GeRhTa(010) surface in Pnma, no. 62, 7.7 Å thick by PET-MAD-S 1.6 (machine-learned potential) -> specific surface energy 2.62 J m⁻²
IrMg2Zn2(001) surface in C2/c, no. 15, 6.6 Å thick by DFT-PBEsol -> specific surface energy 1.32 J m⁻²
SrGeF in R-3m, (11-20) surface, 8.1 Å film by WC (remark: doubtful: it includes the strain energy of another functional's geometry) -> specific surface energy 0.67 J m⁻²
Y2CF2 in P-3m1, (11-20) surface, 9.1 Å film by PET-MAD-S 1.6+D3(BJ) (machine-learned potential) -> specific surface energy 1.79 J m⁻²
CoFePt2(010) surface in Cm, no. 8, 6.7 Å thick by DFT-PBEsol -> specific surface energy 2.40 J m⁻²
IrSiTa(001) surface in Pnma, no. 62, 7.3 Å thick by DFT (LDA) (remark: doubtful: it includes the strain energy of another functional's geometry) -> specific surface energy 3.16 J m⁻²
B4InSb5(100) surface in Imm2, no. 44, 7.5 Å thick by SevenNet-l3i5 (machine-learned potential) -> specific surface energy 0.65 J m⁻²
GdZnPO in R-3m, (11-20) surface, 3.9 Å film by PBEsol+SOC -> specific surface energy 0.97 J m⁻²
Ge2Pd2Th(100) surface in I4/mmm, no. 139, 8.5 Å thick by MS-PBEl (remark: doubtful: it includes the strain energy of another functional's geometry) -> specific surface energy 1.51 J m⁻²
CrMo3(110) surface in P4/mmm, no. 123, 6.5 Å thick by DFT-PBEsol -> specific surface energy 3.17 J m⁻²
AsLa2Pd2Si(11-20) surface in P-6m2, no. 187, 10.7 Å thick by DFT-r2SCAN -> specific surface energy 1.30 J m⁻²
Cd3Mg2STe4(010) surface in Cm, no. 8, 6.7 Å thick by WC (remark: doubtful: it includes the strain energy of another functional's geometry) -> specific surface energy 0.41 J m⁻²
Au4Ti(101) surface in I4/m, no. 87, 10.1 Å thick by EAM (force field) -> specific surface energy 1.18 J m⁻²
CrV4W3(110) surface in P4/mmm, no. 123, 4.3 Å thick by DFT-PBEsol -> specific surface energy 3.21 J m⁻²
Al3As2P(10-10) surface in P63mc, no. 186, 10.3 Å thick by DFT-PBEsol -> specific surface energy 0.75 J m⁻²
BaCaCdPAs in Cmc21, (100) surface, 6.5 Å film by PET-OMAD-S (machine-learned potential) -> specific surface energy 0.86 J m⁻²